Calculated properties

amorphous SiO₂ with 4.1 OH/nm², bis(acetylacetonato)dicarbonylruthenium adsorbed on a full inhibitor layer of acetic acid (bound by AcOH + OH* → C2H3O2* + H2O; 3.4 per nm²), less one molecule per cell,, 1.45 nm² cell by r2SCAN+rVV10 (remark: not checked against measurements; one patch of a glass that a learned potential made; the slab has a lower form) → molecular adsorption energy (negative if bound) -0.99 eV
amorphous In-Ga-Zn-O (In:Ga:Zn = 5:1:3), In atom (bonded to 5 O; to 6 O without the defect; 2.54 Å from the defect) at an O vacancy holding one H (charge +1; as H on metal; the missing O was bonded to 2 In and 2 Zn; nearest metals Zn at 1.7 Å, In at 2.5 Å, In at 2.7 Å, Zn at 2.8 Å and Ga at 3.1 Å) by r²SCAN (remark: not checked against measurements; a learned potential made the glass; includes a lasting rearrangement of the glass; without the cell's charged background, about 0.2 eV higher per unit of positive charge; with the core hole its sign may differ) → In 1s XPS binding energy shift (initial-state approximation) referenced to the mean of all In sites in the defect-free film -0.11 eV, change in the atom's initial-state In 1s binding energy on introducing the defect 0.09 eV
the gas-phase dissociative ionization e⁻ + VH4 → VH3⁺ (rearranged) + H + 2 e⁻ by ωB97M-V//ωB97X-D3(BJ) (remark: not checked against measurements) → thermochemical threshold at 0 K 8.49 eV
amorphous In-Ga-Zn-O (In:Ga:Zn = 4:1:1), H atom (neighbours Zn at 1.99 Å (which has 4 O), In at 2.21 Å (4 O); nearest O at 2.35 and 2.38 Å) with the most spin in its sphere at interstitial H (charge 0; as H on metal; nearest metals Zn at 2.0 Å, In at 2.2 Å, Zn at 2.6 Å, In at 2.8 Å and In at 3.1 Å) by r²SCAN (remark: a learned potential made the glass; the structure isn't a minimum in HSE06; this form is never the stable one in HSE06) → spin-up minus spin-down s-electron count in the atomic PAW sphere 0.276 electrons
gaseous FeF2(CO)2, name: dicarbonyldifluoroiron by ωB97M-V without VV10//ωB97X-D3(BJ) → permanent dipole moment 3.61 D
Be2 Cu1 (#227) by TASK (remark: not checked against measurements) → Fermi surface area (both spin channels included) 23.2 Å⁻², ⟨vF⟩ 10.3 ×10⁵ m/s, Fermi-level DOS per atom 0.128 states/(eV atom)
(Al, P) co-doped rutile TiO₂ with 1 Al and 1 P on Ti sites in 8 formula units, lowest arrangement found, stress-free, space group P1, the ideal rutile cell's axes a ≤ b by GGA-PBEsol (remark: not checked against measurements; the cell is polar, so this may be a frozen ferroelectric's response; undoped rutile TiO2 comes out much too soft; includes local shifts around the defects) → ionic polarisation using formal charges 28.1 μC/cm2
4H-silicon carbide, C-on-Si antisite, 4H polytype, charge 0, C3v symmetry, local vibrational mode: the highest of 3, mostly of atoms other than the defect's C, in a phonon gap by r²SCAN (remark: its lab check passed, but had no case like this) → harmonic frequency ω 718 cm-1